Simulation summary

| crystal | theory | remark | result |
|---|---|---|---|
| glassy Si0.63Y0.25Ta0.12OxNy (N/(N+O) = 0.29) | DFT (r2SCAN) | a learned potential made the glass | calculated band gap (tail states included) 2.78 eV |
| glassy Si0.58Mg0.37Zr0.05O1.63 | r²SCAN with HSE06's shift | a learned potential made the glass | calculated band gap energy by the Tauc method 5.88 eV; refractive index n at λ = 633 nm 1.588 |